Computed values

DFT-HSE06 predicts that a neutral Cu monovacancy (V_Cu) in CuAu2Te4 (C2/m, no. 12) (28-atom cell, from the pure elements) (remark: doubtful: it includes the strain energy of another functional's geometry) has a defect formation energy of -0.2 eV.
DFT (LDA) gives a neutral Mg monovacancy (V_Mg) in Mg2YAg (Cmcm, no. 63) (32-atom cell, from the pure elements) (remark: doubtful: it includes the strain energy of another functional's geometry) a defect formation energy of 1.8 eV.
MACE-MPA-0 (machine-learned potential) predicts that a neutral O vacancy in LaCu2BiO2Te2 (P4mm) (32-atom cell, from the pure elements) has a defect formation energy of 4.0 eV.
DFT-PBEsol gives a neutral Sb vacancy (site 4 of 4) in Ga3AlSb4 (Pm) (32-atom cell, from the pure elements) a defect formation energy of 3.0 eV.
DFT-HSE06 gives a neutral S monovacancy (V_S) (next to 1 Re and 2 Ta) in a sheet of TaMoReS6 (27-atom cell, from the pure elements) a defect formation energy of 2.8 eV.
r2SCAN+SOC predicts that neutral antisite Al on the Zn sublattice (Al_Zn) (site 1 of 3) in Sr2Zn4AlGe3 (P-4m2, no. 115) (30-atom cell, from the pure elements) (remark: doubtful: it includes the strain energy of another functional's geometry) has a defect formation energy of 0.0 eV.
DFT-HSE06 gives neutral antisite In on the As sublattice (In_As) (site 3 of 3) in InGa5As3Sb3 (Pm, no. 6) (24-atom cell, from the pure elements) (remark: doubtful: it includes the strain energy of another functional's geometry) a defect formation energy of 2.1 eV.
DFT-r2SCAN predicts that a neutral W monovacancy (V_W) (3-fold site) in TaNbW2C3 (R3m, no. 160) (28-atom cell, from the pure elements) has a defect formation energy of 1.9 eV.
DFT-PBEsol gives a neutral Ni monovacancy (V_Ni) in LaPd8Ni4 (I4/mmm, no. 139) (26-atom cell, from the pure elements) (remark: doubtful: it relaxed to a cell whose proportions differ from the given one's by over 8%) a defect formation energy of 1.2 eV.
WC gives a neutral As monovacancy (V_As) (next to 4 Pd, 2 Ti and 2 Zr) in HfZrTiPd4As4 (P1, no. 1) (33-atom cell, from the pure elements) (remark: doubtful: it includes the strain energy of another functional's geometry) a defect formation energy of 3.2 eV.
DFT-PBEsol gives a neutral N monovacancy (V_N) (site 1 of 5) in Sc3In3Ga2N8 (C2/m, no. 12) (48-atom cell, from the pure elements) a defect formation energy of 2.3 eV.
DFT-HSE06 predicts that neutral antisite Zr on the Pd sublattice (Zr_Pd) in Zr4CoPd (P4/mcc, no. 124) (24-atom cell, from the pure elements) (remark: doubtful: it includes the strain energy of another functional's geometry) has a defect formation energy of 2.7 eV.
r2SCAN+SOC gives neutral antisite In on the Pd sublattice (In_Pd) in ZrPdIn2 (P4/mmm, no. 123) (32-atom cell, from the pure elements) a defect formation energy of 2.2 eV.
DFT-HSE06 predicts that a neutral In monovacancy (V_In) in ScCu9In2 (C2/m, no. 12) (36-atom cell, from the pure elements) (remark: doubtful: it includes the strain energy of another functional's geometry) has a defect formation energy of 1.3 eV.
PET-OMAD-S (machine-learned potential) gives a neutral Zn-on-Pt antisite in IrPt2Zn (Cmmm) (32-atom cell, from the pure elements) a defect formation energy of 0.0 eV.
vdW-DF-C09 predicts that neutral interstitial Li (Li_i) in HfVBr6 (P-31m, no. 162) (24-atom cell, from the pure elements) has a defect formation energy of -1.6 eV.